Simulation summary

We ran MEAM (force field) on the (11-20) surface plane of rhombohedral MgCa [R-3m] (thickness t = 14.8 Å) and found that its surface energy is 0.5 J/m2.